Computed values

ScTaO4 (P2/m); MACE-MPA-0+D3(BJ) (machine-learned potential); volume: 13.3 Å³/atom
Hf2ZnC (P63/mmc); DFT-PBEsol; volume: 16.0 Å³/atom
PdCuO2 (R-3m, no. 166); DFT-r2SCAN (remark: doubtful: a missing or small moment may come from starting with too little spin, or none); volume: 11.1 Å³/atom
TaHf2S4Se2 (Cm, no. 8); HSE06+D3(BJ); volume: 20.9 Å³/atom
Ta4GaSe4S4 (F-43m, no. 216); optB88-vdW; volume: 21.7 Å³/atom
ordered LaP0.8Sb0.2 (C2/m, no. 12); PET-OMAD-S (machine-learned potential); volume: 28.3 Å³/atom
BiSeCl (Pnma, no. 62); r2SCAN+D4; volume: 28.1 Å³/atom
Ge3SSeTe (Cm, no. 8); PET-MAD-S 1.6 (machine-learned potential) (remark: doubtful: it relaxed to a cell whose proportions differ from the given one's by over 8%); volume: 24.5 Å³/atom